According to OFR2, silicon-site gallium in Zn2Rh4HfSi [P4/mmm, No. 123] (site fraction 1/4) has a density of states within about 0.4 eV of the Fermi level of 0.241 states/eV per atom.
At the DFT (r2SCAN) level, a neutral Cu-on-Nb antisite in Nb2Co3Cu [R-3m] (24-atom cell) shows a density of states within about 0.4 eV of the Fermi level of 0.861 states/eV per atom, a spin polarisation near the Fermi level of 0.32 %, a net spin moment of the cell of 21.71 μB and a largest spin moment on one atom of 1.762 μB.
At the DFT (r2SCAN) level, C substituting for Se in PdSe [P42/m] (1 in 16) shows a density of states within about 0.4 eV of the Fermi level of 0.327 states/eV per atom.
According to vdW-DF3-opt2, TiNi martensite has a density of states within about 0.4 eV of the Fermi level of 0.917 states/eV per atom.
According to HSEsol, Ru7Zr4Si6 [Im-3m, No. 229] has a density of states within about 0.4 eV of the Fermi level of 0.323 states/eV per atom.
According to DFT (PBEsol), SnSi6C2Ge5 [P1, No. 1] has a density of states within about 0.4 eV of the Fermi level of 0.111 states/eV per atom.
According to hybrid DFT (HSE06), NiIr5La8 [I-4, No. 82] has a density of states within about 0.4 eV of the Fermi level of 0.413 states/eV per atom.
According to vdW-DF3-opt1, copper-site calcium in T′-phase lanthanum cuprate (site fraction 1/5) (remark: doubtful: a missing or small moment may come from starting with too little spin, or none) has a density of states within about 0.4 eV of the Fermi level of 0.083 states/eV per atom.
According to DFT-LDA, zirconium-site vanadium in Zn3Zr3N [Fd-3m, No. 227] (site fraction 1/12) has a density of states within about 0.4 eV of the Fermi level of 0.665 states/eV per atom.
According to HSEsol, Ca3N [P63/mcm, No. 193] has a density of states within about 0.4 eV of the Fermi level of 0.396 states/eV per atom.
At the DFT (PBEsol) level, neutral antisite molybdenum on the niobium sublattice in Mo5NbTi2 [I4/mmm, No. 139] (cell size N_atoms = 32) shows a density of states within about 0.4 eV of the Fermi level of 0.940 states/eV per atom.
At the DFT (r2SCAN) level, Si8Ge5Sn3 [P1, No. 1] shows a density of states within about 0.4 eV of the Fermi level of 0.081 states/eV per atom.
According to sX-LDA, CuAuY2Si2 [P-6m2, No. 187] has a density of states within about 0.4 eV of the Fermi level of 0.381 states/eV per atom.
At the HISS level, Ti2HfC2N [I4mm, No. 107] shows a density of states within about 0.4 eV of the Fermi level of 0.179 states/eV per atom.
At the DFT (PBEsol) level, barium-site strontium in Nb4BaO6 [P4/mmm, No. 123] (site fraction 1/4) shows a density of states within about 0.4 eV of the Fermi level of 0.270 states/eV per atom.
At the DFT (r2SCAN) level, rhodium-site platinum in Ag2RhSr5 [P-1, No. 2] (site fraction 1/4) shows a density of states within about 0.4 eV of the Fermi level of 0.592 states/eV per atom.
According to DFT (PBEsol), nickel-site manganese (next to 8 Fe and 4 Ni) in Ni3PtFe3 [I4mm, No. 107] (site fraction 1/15) (remark: doubtful) has a density of states within about 0.4 eV of the Fermi level of 1.179 states/eV per atom, a spin polarisation near the Fermi level of -31.31 %, a net spin moment of the cell of 43.46 μB and a largest spin moment on one atom of 2.696 μB.
According to HSE03, a neutral silver vacancy in CuAgYMg [F-43m, No. 216] (cell size N_atoms = 32) has a density of states within about 0.4 eV of the Fermi level of 0.612 states/eV per atom.
At the TPSS level, Co7Fe [P-6m2, No. 187] shows a density of states within about 0.4 eV of the Fermi level of 0.992 states/eV per atom, a spin polarisation near the Fermi level of -58.56 % and a largest spin moment on one atom of 2.459 μB.
At the DFT (r2SCAN) level, a neutral B interstitial in Zr3RhCu2Al3 [P31m] (27-atom cell) shows a density of states within about 0.4 eV of the Fermi level of 0.587 states/eV per atom.
According to DFT (PBEsol), AuPd2Pt9 [P4/mmm, No. 123] has a density of states within about 0.4 eV of the Fermi level of 1.470 states/eV per atom.
According to r2SCAN+SOC, tantalum-site antimony in hexagonal ditantalum nitride [P-31m, No. 162] (site fraction 1/18) has a density of states within about 0.4 eV of the Fermi level of 0.370 states/eV per atom.
At the r2SCAN+SOC level, a neutral magnesium vacancy in Zn2AuY4Mg [R-3m, No. 166] (cell size N_atoms = 32) shows a density of states within about 0.4 eV of the Fermi level of 0.738 states/eV per atom.
At the hybrid DFT (HSE06) level, D019 SnTi3 [P63/mmc, No. 194] shows a density of states within about 0.4 eV of the Fermi level of 0.769 states/eV per atom.